First-principles data

## SnAlTe3 (P-31m, #162), -2% equibiaxial strain in (0001)
r²SCAN+rVV10 results
lowest zone-center optical phonon frequency (negative if imaginary): 29.05 cm-1

## Ti2ZrO6 (Cm, #8), external pressure of 10 GPa
DD-RSH-CAM results
calculated band gap: 6.0 eV

## TiHf4Sc (Amm2, #38)
r²SCAN results
ΔE_f: 0.0 eV atom⁻¹

## Ac4Se3SBr4 (I-42m, #121)
r²SCAN-L results
remark: doubtful: it includes the strain energy of another functional's geometry
alloy formation enthalpy from the P4/nmm parent compounds AcSBr and AcSeBr: 3.804 meV per atom

## AlInHf2C (P4/mmm, #123)
r²SCAN results
crystallographic density D_x: 10.07 g/cm3
average nearest-neighbor distance ⟨d_NN⟩: 2.332 Å
cell length a: 4.561 Å
c lattice constant: 4.050 Å
mean distance between the hafnium site and the 2 closest atoms: 2.281 Å

## GaCoFeHf (F-43m, #216)
PBEsol results
bulk modulus: 202 GPa

## Zn3CdMgTe5 (R3m, #160)
BEEF-vdW results
V/N: 33 Å³/atom

## Be4CdSSe4 (I-4m2, #119)
PET-MAD-S 1.6 (machine-learned potential) results
remark: without LO-TO splitting
maximum zone-center phonon frequency (no LO-TO splitting): 589 cm-1

## C11b PdTi2, -1.5% [100] uniaxial strain
PBEsol results
remark: without LO-TO splitting
maximum zone-center phonon frequency (no LO-TO splitting): 319 cm-1

## RuSc2Ca (P4/mmm, #123)
PBEsol results
remark: without LO-TO splitting
maximum zone-center phonon frequency (no LO-TO splitting): 282 cm-1

## β-MoSi2, -1.2% equibiaxial strain in (10-10)
PBEsol results
energy relative to the unstrained structure: 6.319 meV per atom
mean in-plane stress (negative in compression): -6.492 GPa

## Ga2InN2As (Imm2, #44), +1.5% biaxial (001) strain at constant perpendicular cell length
r²SCAN results
density of states N(E) averaged over approximately E_F ± 0.2 eV: 0.104 states/eV per atom
energy relative to the unstrained structure: 5.921 meV per atom
mean in-plane stress (negative in compression): 3.825 GPa

## L10 AgPd (P4/mmm), 1 + 1 superlattice
r²SCAN results
intrinsic resistivity at 300 K: 2 uOhm cm

## NaRhSe2 (R3m)
LDA results
remark: doubtful: it includes the strain energy of another functional's geometry
ΔE_f: -0.6 eV atom⁻¹

## Co2CsP2 (I4/mmm, #139), -1.6% [001] uniaxial strain
PET-OMat-S (machine-learned potential) results
V/N: 20 Å³/atom

## MoWGe4 (C2/m, #12)
r²SCAN+SOC results
ΔE_f: 0.0 eV atom⁻¹

## CdZn3Mg6 (Cm, #8)
rev-vdW-DF2 results
density of states N(E) averaged over approximately E_F ± 0.4 eV: 0.330 states/eV per atom

## Ba4P2IBr (P2/m)
r²SCAN+D4 results
remark: doubtful
harmonic average of the effective mass of holes over crystal directions: 1.614 m_e

## ZnLaAs (Cmcm, #63)
HSE06 results
V/N: 22 Å³/atom

## HfZrInAl (P4mm)
HSE06 results
calculated band gap: 0.0 eV

## Hf2TiMnAl3 (P6mm)
LDA results
total magnetic moment per atom: 0.2 μ_B/atom

## InSc2N3 (P2/m, #10)
PBEsol results
ΔE_f: -1.3 eV atom⁻¹

## PbSn2Ca3S6 (C2/m, #12)
r²SCAN results
remark: doubtful: the gap is so narrow that the bands may be crossed or inverted
calculated direct gap E_g,dir: 0.119 eV

## Zn3SSeTe (Cm)
r²SCAN results
remark: without LO-TO splitting
maximum zone-center phonon frequency (no LO-TO splitting): 300 cm-1